According to r2SCAN+rVV10, the reaction Hf(NEtMe)4 → C12H31HfN4* + H* (by C-H scission; Hf(NEtMe)4 = tetrakis(ethylmethylamido)hafnium) at a full inhibitor layer of 3-hexyne (bound by hexyne → C6H9* + ½ H2; 3.4 per nm²) on clean (110) surface of tungsten (1.48 nm² cell) has a Bader charge of the reacting C atom at the transition state of -0.26 e and a Bader charge of the reacting H atom at the transition state of -0.19 e.
According to r2SCAN+rVV10, the reaction Ti(NMe2)4 → C8H23N4Ti* + H* (by C-H scission; Ti(NMe2)4 = tetrakis(dimethylamido)titanium) at a full inhibitor layer of bis(dimethylamino)dimethylsilane (bound by SiMe2(NMe2)2 → SiC6H17N2* + ½ H2; 1.9 per nm²) on clean (0001) surface of ruthenium (1.57 nm² cell) (remark: the inhibitors move aside, over an unknown barrier) has a Bader charge of the reacting C atom at the transition state of 0.33 e and a Bader charge of the reacting H atom at the transition state of -0.14 e.